Calculated properties

| compound | space group | method | remark | undoped Seebeck coefficient (c, 300 K) [μV/K] | undoped Seebeck coefficient (c, 600 K) [μV/K] | undoped Seebeck coefficient (c, 900 K) [μV/K] |
|---|---|---|---|---|---|---|
| orthorhombic Ag2 Hg1 S2 Se2 Sn1 | #42 | r2SCAN + spin-orbit coupling | The undoped crystal's own electrons and holes change the coefficient by 10 μV/K or more up to 10¹⁹ per cm³ at 300 K, up to 10²⁰ at 600 K and up to 10²⁰ at 900 K, and the second set's often at heavier doping and lower temperature too. Those values, of which some even have their sign reversed, hang on the gap, and on giving electrons and holes the same relaxation time. r2SCAN usually makes a gap too narrow. HSE06 gives these bands a gap of 0.59 eV | -101 | -85 | -78 |